Computed values

According to DFT (LDA), arsenic replacing sulfur (As_S) (site 4 of 4) in WMo3S8 (P-6m2) (1 in every 24 substituted) (remark: doubtful: it includes the strain energy of another functional's geometry) has a substitution energy E_sub of 2.28 eV. According to DFT (PBE), C substituting for S in Pb2TeS (R-3m) (under -1.5% of biaxial strain in the (0001) plane ({111} on the underlying cubic axes), 1 in 7) has a substitution energy E_sub of 5.41 eV. According to DFT (PBE), F substituting for O in SnOS (P213) (1 in 16) has a substitution energy E_sub of -1.17 eV. At the DFT (PBEsol) level, zinc replacing gallium (Zn_Ga) (next to 4 Sb) in Ga2AlAsSb2 (P21) (1 in every 8 substituted) shows a substitution energy E_sub of 0.39 eV. At the DFT (r2SCAN) level, tellurium replacing sulfur (Te_S) in Sn2SeS3 (R-3m) (1 in every 12 substituted) (remark: doubtful: it includes the strain energy of another functional's geometry) shows a substitution energy E_sub of 0.81 eV. According to SevenNet-0 (machine-learned potential), Cu substituting for Mg in spinel MgRh2O4 (Fd-3m) (1 in 8) has a substitution energy E_sub of 4.02 eV. According to SevenNet-0 (machine-learned potential), phosphorus replacing oxygen (P_O) in Cu2O (P42/nnm) (biaxial ε∥ = +0.8% on (001), doping level 1/8) has a substitution energy E_sub of 1.83 eV. At the DFT (PBEsol) level, a substitutional arsenic atom (As_Ge) (site 1 of 2) in 4H-Ge (P63/mmc) (1 in every 32 substituted) (remark: doubtful: it includes the strain energy of another functional's geometry) shows a substitution energy E_sub of 0.37 eV. At the DFT (PBE) level, Si substituting for As (5-fold site) in HfZrAs3Se (Cmm2) (under +3% of biaxial strain in the (110) plane (on the ordered crystal's own axes), 1 in 12) (remark: doubtful: it includes the strain energy of another functional's geometry) shows a substitution energy E_sub of 1.40 eV. According to WC, F substituting for O (next to 3 Mg and 1 Zn) in MgZnO2 (P3m1) (1 in 18) (remark: doubtful: it includes the strain energy of another functional's geometry) has a substitution energy E_sub of 0.42 eV. At the r2SCAN+D3(BJ) level, chlorine replacing sulfur (Cl_S) in Janus SnSSe (P3m1) (1 in every 9 substituted) (remark: doubtful: it includes the strain energy of another functional's geometry) shows a substitution energy E_sub of -0.24 eV. At the MACE-MPA-0+D3(BJ) (machine-learned potential) level, arsenic replacing selenium (As_Se) in beta-InSe (1 in every 16 substituted) shows a substitution energy E_sub of 1.45 eV. According to PBE+D3(BJ), a substitutional bromine atom (Br_Se) in trigonal Se (1 in every 27 substituted) has a substitution energy E_sub of 0.47 eV. According to PBE+D3(BJ), Br substituting for Se in NbWSe2Te2 (P-6m2) (1 in 8) has a substitution energy E_sub of 0.93 eV. According to SevenNet-l3i5 (machine-learned potential), selenium replacing phosphorus (Se_P) in PbSnPCl (R3m) (1 in every 7 substituted) has a substitution energy E_sub of -0.80 eV. At the vdW-DF-cx level, arsenic replacing sulfur (As_S) (site 7 of 7) in W4S7Se (P3m1) (1 in every 21 substituted) (remark: doubtful: it includes the strain energy of another functional's geometry) shows a substitution energy E_sub of 2.48 eV. At the DFT (PBE) level, gallium replacing tungsten (Ga_W) (site 1 of 4) in W4SSe7 (P3m1) (1 in every 12 substituted) (remark: doubtful: it includes the strain energy of another functional's geometry) shows a substitution energy E_sub of 3.46 eV. According to DFT (PBE), tungsten replacing hafnium (W_Hf) (14-fold site) in Hf5Sb4 (P63/mcm) (1 in every 20 substituted) has a substitution energy E_sub of 2.40 eV. At the MACE-MPA-0 (machine-learned potential) level, niobium replacing tungsten (Nb_W) (site 2 of 4) in W4SeTe7 (P3m1) (1 in every 12 substituted) (remark: doubtful: it includes the strain energy of another functional's geometry) shows a substitution energy E_sub of -1.00 eV. At the DFT (PBE) level, bismuth replacing zirconium (Bi_Zr) (site 2 of 4) in HfZr7N8 (C2/m) (1 in every 14 substituted) shows a substitution energy E_sub of 7.19 eV. At the PBE+D3(BJ) level, arsenic replacing tin (As_Sn) in GeSiCSn (R3m) (1 in every 7 substituted) shows a substitution energy E_sub of 1.62 eV. At the DFT (r2SCAN) level, silicon replacing gallium (Si_Ga) in GaAs (P-3m1) (1 in every 18 substituted) (remark: doubtful: it includes the strain energy of another functional's geometry) shows a substitution energy E_sub of 0.39 eV. According to SevenNet-0 (machine-learned potential), indium replacing germanium (In_Ge) (next to 6 Te) in SnGe2SeTe2 (P3m1) (1 in every 8 substituted) has a substitution energy E_sub of -0.36 eV. According to PET-MAD-S 1.6+D3(BJ) (machine-learned potential), antimony replacing tungsten (Sb_W) in WMoS4 (P-6m2) (1 in every 4 substituted) has a substitution energy E_sub of 5.12 eV.